DFT results

| Formula | Symmetry | Theory | Result |
|---|---|---|---|
| MnSnO2(OH)2 | Fdd2, no. 43 | r2SCAN+rVV10 | formation energy per atom -1.65 eV atom⁻¹ |
| Sr2NiMnO6 (strontium nickel manganese oxide) | R-3m, no. 166 | r2SCAN | density ρ 5.60 g/cm³; ΔE vs. competing phases 54 meV per atom; cohesive energy per atom 5.09 eV atom⁻¹ |
| RhPSe | P213 | r2SCANh | formation energy per atom -0.82 eV atom⁻¹ |
| ReSeBr3 | C2/m, no. 12 | r2SCAN+rVV10 | density ρ 6.58 g/cm³; ΔE vs. competing phases 37 meV per atom; cohesive energy per atom 3.41 eV atom⁻¹ |
| La2MoO6 (lanthanum molybdenum oxide) | C2, no. 5 | HSE06 | magnetization M 0.00 μB per atom |
| CuFeCl6 (copper iron chloride) | R3, no. 146 | r2SCAN+U | density ρ 2.88 g/cm³; ΔE vs. competing phases 23 meV per atom |
| Ag2VO2(PO4) | C2/m | PBE | formation energy per atom -1.62 eV atom⁻¹ |
| BaCd(CO3)2 | P63/m, no. 176 | r2SCAN | magnetization M 0.00 μB per atom |
| Sc2Rh5AgB2 (scandium rhodium silver boride) | Cmmm, no. 65 | r2SCAN | formation energy per atom -0.68 eV atom⁻¹ |
| LuScCl3 (lutetium scandium chloride) | C2/m, no. 12 | DD-RSH-CAM with spin-orbit coupling | theoretical bandgap energy 1.48 eV |
| LaThAsN4 | P21, no. 4 | r2SCAN+rVV10 | formation energy per atom -1.09 eV atom⁻¹ |
| BeSc2CS2 | R3m | r2SCAN+rVV10 | volume 15.2 Å^3/atom |
| Gd2SiS | I41/amd | r2SCAN | maximum local moment m_max 7.04 Bohr magnetons; magnetic polarization J 0.00 T; absolute spin polarisation at the Fermi level 0.0 %; energetic preference for ferromagnetism over the lowest-lying alternative ordering -12 meV per magnetic atom |
| CsLuI4 | I41/a | HSEsol | formation energy per atom -1.50 eV atom⁻¹ |
| LaInTe2 | R-3m | r2SCAN+rVV10 | formation energy per atom -1.22 eV atom⁻¹ |
| Ag2CoF7 (silver cobalt fluoride) | P-1, no. 2 | r2SCAN+U | formation energy per atom -1.60 eV atom⁻¹ |